DFT results

Compound & Symmetry & System & Functional & Remark & Closest F···F contact [Å] & Shortest F–Si distance [Å] & Shortest F–Ti distance [Å] & Closest Si···Si contact [Å] & Shortest Si–Ti distance [Å] & Closest Ti···Ti contact [Å] \\
\hline
orthorhombic SiTi & Pnma, orthorhombic & F randomly substituted for Si, 12% of Si sites, equivalent to 6.2 per 100 total lattice sites & DFT-PBEsol & many defects may have changed form on relaxing & 2.37 & 2.71 & 1.94 & 2.34 & 2.45 & 2.90 \\